Ca2TlN (R-3m) / r²SCAN / room-temperature resistivity 145 μΩ·cm
Rh2UO6 (P-31m), temperature: 300 / r²SCAN / max-to-min anisotropy ratio of the phonon thermal conductivity at 300 K from r²SCAN BTE calculations 1.08 / proportion of κL due to wave-like phonon tunnelling at 300 K (Boltzmann equation, r2SCAN) 1 % / four-phonon contribution to the total scattering rate of heat-carrying phonons at 300 K (BTE, r2SCAN) 2 %
YCoB4 (Pbam) / r²SCAN / enthalpy of formation -0.6 eV atom⁻¹
BaZr2SnO6 (R3m) / r²SCAN / enthalpy of formation -3.1 eV atom⁻¹
CaPa2N4 (Cmcm) / r²SCAN / magnetic moment 0.0 μB per atom
K2GeCl6 (P-3m1) / HSE / calculated electronic band gap 3.2 eV
K2CaH4 (I4/mmm) / r2SCAN+rVV10 / calculated electronic band gap 3.8 eV
BaCaP (Pnma) / r²SCAN / enthalpy of formation -1.0 eV atom⁻¹